## rhombohedral Tl4Y3NpS8 (R-3m)
r2SCAN+rVV10 results
volume per atom: 26.1 Å^3/atom

## orthorhombic ordered K0.25Na0.75F (Cmmm)
r²SCAN results
volume per atom: 13.8 Å^3/atom